Calculated properties

rhombohedral SrPo(BO3)2 (R-3, No. 148)
functional: r2SCAN meta-GGA
m*_DOS (electrons): 2.5 m_e
conduction-band effective DOS at 300 K: 9.7e+19 cm⁻³
energy separation between the two lowest conduction bands: 0.80 eV
valence-band hole effective mass: 3.3 m_e
density-of-states mass md* for holes: 12 m_e
effective density of states in the valence band at 300 K: 1.1e+21 cm⁻³